At the HSE06+D3(BJ) level, ordered BiSe1.75S0.25 in Cm, no. 8 (-1.6% uniaxial strain along [010]) shows a calculated Eg^dir of 1.328 eV.
According to SevenNet-0 (machine-learned potential), LaCuAl in P-6m2 (remark: without LO-TO splitting) has a maximum zone-center phonon frequency (no LO-TO splitting) of 216 1/cm.
According to r2SCAN, Pt2PdBaO6 in Cmmm, no. 65 (on the lattice of SrPdPt2O6) has a density of states within about 0.2 eV of the Fermi energy of 0.170 states/eV per atom, a shear modulus (VRH average) of 44.95 GPa, a Young's modulus E in the Hill approximation of 126.4 GPa, an aggregate shear-wave velocity VS of 2.144 km s⁻¹ and an elastic-constant Debye temperature TD of 312.5 K.
According to MGGAC, Ta2Se5 in Pmmn, no. 59 (-2% biaxial strain in the (001) plane) has a calculated Eg^dir of 1.095 eV.
At the rVV10 level, C14H14N4O4 in P-1 (at 2 GPa) (remark: doubtful) shows a direction-averaged hole mass mh (harmonic mean) of 7.819 m0.
At the M06-SX level, β-MoSi2 in P6222 (+0.8% biaxial strain in the (10-10) plane) shows a calculated band gap Eg of 0.8 eV.
At the HSE06 level, Al4InAs4Sb in R3m, no. 160 (+1% biaxial strain in the (0001) plane, other dimensions held) shows a calculated Eg^dir of 1.241 eV, a direction-averaged hole mass mh (harmonic mean) of 0.257 m0, a ΔE vs. the undeformed cell of 2.480 meV/atom and an average in-plane stress (tensile positive) of 1.580 GPa.
At the HSE06 level, Al4GeSb2Se in I-42m, no. 121 (on the lattice of Ga4GeSb2Se) shows a calculated Eg^dir of 1.377 eV.
At the LDA level, Cu3Ti2Ta2 in P3m1, no. 156 (remark: doubtful: it includes the strain energy of another functional's geometry) shows a ΔHf of 0.0 eV/atom.
According to PBEsol+U, a sheet of CrOCl (-1% uniaxial strain in its plane, at right angles to a shortest lattice vector) has a magnetic moment per atom of 1.0 μB/atom.
According to BEEF-vdW, Al3Ni4Ti in I4/mmm, no. 139 has a calculated band gap Eg of 0.0 eV.
At the PBEsol level, Pd2PtCd2O8 in C2/m shows a volume per atom of 12 A^3/atom.